Calculated properties

[r2SCAN] Ba2Ru2O7 in Fd-3m, (111) surface: surface energy = 0.4 J m⁻²
[r2SCAN] lithium magnesium iodide (Li₆MgI₈) in Fm-3m, (311) face: surface energy = 0.2 J m⁻²
[r2SCAN] lithium manganese niobium oxide (Li₃MnNb₄O₁₂) in P1, (1-10) face: surface energy = 1.0 J m⁻²
[r2SCAN+rVV10] P4O7Se in P21/c, (101) surface: surface energy = 0.1 J m⁻²
[r2SCAN] orthorhombic MgSiN₂ (120) in Pna2₁: surface energy = 2.3 J m⁻²
[r2SCAN] LiSi₂N₃ (110) in Cmc2₁: surface energy = 1.9 J m⁻²
[r2SCAN] Cu3Ag in P4/nmm, (001) surface: surface energy = 1.0 J m⁻²
[r2SCAN] CaPt₆Ga₄ intermetallic in P-6m2, (11-21) face: surface energy = 1.4 J m⁻²
[r2SCAN] Ti₃ON (11-26) in R3c: surface energy = 2.2 J m⁻²
[r2SCAN+rVV10] hexagonal Y(OH)3 in P63/m, (21-30) surface: surface energy = 0.6 J m⁻²
[r2SCAN] K₂GeSe₃ (101) in P-1: surface energy = 0.1 J m⁻²
[r2SCAN+rVV10] As₂TeS₂ (20-1) in C2/m: surface energy = 0.3 J m⁻²